{"formula": "a-GaZnO (Ga:Zn = 5:1)", "case": "O atom (bonded to 3 Ga; 3.29 Å from the defect) at an O vacancy holding one H (charge +1; as H on metal; the missing O was bonded to 3 Ga; nearest metals Ga at 1.8 Å, Ga at 2.1 Å, Ga at 2.9 Å, Ga at 3.1 Å and Ga at 3.7 Å)", "xc": "r²SCAN", "remark": "such values missed their lab check; a learned potential made the glass; includes a lasting rearrangement of the glass", "¹⁷O C_Q [MHz]": 6.19, "EFG asymmetry parameter η": 0.28}
{"formula": "a-InZnO (In:Zn = 5:1)", "case": "O atom (bonded to 3 In and 1 Zn at 2.06 to 2.25 Å), pristine, quenched model 5", "xc": "LAK on r²SCAN geometries", "remark": "such values missed their lab check; a learned potential made the glass", "¹⁷O C_Q [MHz]": -3.43}
{"formula": "amorphous Ga-Zn oxide (Ga:Zn = 1:1)", "case": "O atom (bonded to 2 Ga and 1 Zn; 2.94 Å from the defect) at an O vacancy with one H 2.4 Å away (charge -1; as H on metal; the missing O was bonded to 1 Ga and 2 Zn; the metals nearest to the vacant site are Ga at 1.4 Å, Zn at 1.6 Å, Zn at 1.7 Å, Ga at 3.3 Å and Ga at 3.4 Å)", "xc": "LAK on r²SCAN geometries", "remark": "such values missed their lab check; a learned potential made the glass; metals trap two of the electrons; the sign means little, as η is near 1", "¹⁷O C_Q [MHz]": -3.59}
{"formula": "a-InZnO (In:Zn = 1:3)", "case": "O atom (of a hydroxyl; neighbours Zn at 2.00 Å (which has 4 O), Zn at 2.08 Å (4 O), Zn at 2.10 Å (4 O); H at 0.972 Å; 0.97 Å from the defect) at interstitial H (charge -1; as a hydroxyl; nearest metals In at 2.5 Å, Zn at 2.5 Å, Zn at 2.6 Å, Zn at 2.6 Å and Zn at 2.7 Å)", "xc": "r²SCAN", "remark": "such values missed their lab check; a learned potential made the glass; it may ionize in a larger cell; metals trap two of the electrons, and in HSE06 such forms are almost never as stable as charge +1; includes a lasting rearrangement of the glass", "¹⁷O C_Q [MHz]": -5.88, "EFG asymmetry parameter η": 0.31}
{"formula": "amorphous In-Ga oxide (In:Ga = 3:1)", "case": "O atom (bonded to 2 In and 1 Ga; 2.78 Å from the defect) at an O vacancy holding two H (charge 0; as two H on metals; the missing O was bonded to 2 In and 2 Ga; nearest metals Ga at 1.8 Å, In at 2.3 Å, Ga at 2.5 Å, In at 2.6 Å and Ga at 3.5 Å)", "xc": "HSE06 on r²SCAN geometries", "remark": "such values missed their lab check; a learned potential made the glass", "¹⁷O C_Q [MHz]": 5.10}
{"formula": "a-InGaO (In:Ga = 1:1)", "case": "O atom (bonded to 2 In and 2 Ga at 1.84 to 2.53 Å), pristine, quenched model 7", "xc": "LAK on r²SCAN geometries", "remark": "such values missed their lab check; a learned potential made the glass", "¹⁷O C_Q [MHz]": -3.51}
{"formula": "a-InGaO (In:Ga = 1:5)", "case": "O atom (bonded to 1 In and 2 Ga; to 2 In and 1 Ga without the defect; 2.70 Å from the defect) at interstitial H (charge -1; as H on metal; nearest metals In at 1.8 Å, Ga at 2.5 Å, Ga at 2.7 Å, Ga at 2.9 Å and Ga at 3.0 Å)", "xc": "LAK on r²SCAN geometries", "remark": "such values missed their lab check; a learned potential made the glass; usually not the lowest form at this charge", "¹⁷O C_Q [MHz]": 3.16}
{"formula": "amorphous In-Ga-Zn oxide (In:Ga:Zn = 1:1:2)", "case": "O atom (bonded to 2 Ga and 1 Zn; 2.79 Å from the defect) at an O vacancy (charge +2; the missing O was bonded to 2 In and 1 Ga; nearest metals In at 2.3 Å, In at 2.3 Å, Ga at 3.2 Å, Ga at 3.3 Å and Ga at 3.3 Å)", "xc": "r²SCAN", "remark": "such values missed their lab check; a learned potential made the glass; includes a lasting rearrangement of the glass", "¹⁷O C_Q [MHz]": 5.44, "EFG asymmetry parameter η": 0.84}